aqueous [Ge(HO2)3(OH)3]²⁻ ion, octahedral, singlet, ligand bound by 3 O, protonated at O ×3; ligand, in any protonation state: peroxide / B3LYP-D4/C-PCM with 12 explicit outer waters / mean bond length from Ge to the ligand's O: 1.949 Å / mean bond length from Ge to hydroxide: 1.892 Å / number of hydrogen bonds donated to the outer waters: 3 / number of hydrogen bonds accepted from the outer waters: 10